Simulation summary

- BiSb3Se3Te3 in Cm, neutral Bi on the Se site (next to 3 Bi and 3 Sb), 30-atom supercell: r2SCAN+D3(BJ) average outward breathing displacement of the defect's nearest neighbours 0.064 Å, maximum host-atom displacement Δr_max 0.144 Å
- ordered WS0.25Se1.75 in P3m1, neutral vacant W site (site 3 of 4), 36-atom supercell: PBE+D3(BJ) average outward breathing displacement of the defect's nearest neighbours 0.012 Å, maximum host-atom displacement Δr_max 0.151 Å
- Cs2TiGe3O9 in P6_3/m, neutral vacant Ge site, 30-atom supercell: PBE average outward breathing displacement of the defect's nearest neighbours 0.280 Å, maximum host-atom displacement Δr_max 0.744 Å
- delta-tungsten carbide, neutral vacant W site, biaxial ε∥ = -3% on (0001), 36 atoms/cell: PBE average outward breathing displacement of the defect's nearest neighbours 0.076 Å, maximum host-atom displacement Δr_max 0.089 Å
- Ag5Pb2O6 in P-31m, neutral vacant Ag site (6-fold site), 26-atom supercell: PBE average outward breathing displacement of the defect's nearest neighbours 0.121 Å, maximum host-atom displacement Δr_max 0.124 Å
- RuCuAl4 in P4/mmm, neutral Ru-on-Cu antisite, 24-atom cell: PBEsol average outward breathing displacement of the defect's nearest neighbours -0.001 Å, maximum host-atom displacement Δr_max 0.112 Å
- NbWMoSi6 in Fmm2, neutral vacant Si site (next to 1 Mo, 1 Nb, 5 Si and 3 W), 27-atom supercell: PBEsol average outward breathing displacement of the defect's nearest neighbours -0.002 Å, maximum host-atom displacement Δr_max 0.128 Å
- ordered ZnS0.6Se0.4 in Cm, neutral vacant S site (site 2 of 3), 30-atom supercell: PBEsol average outward breathing displacement of the defect's nearest neighbours -0.229 Å, maximum host-atom displacement Δr_max 0.520 Å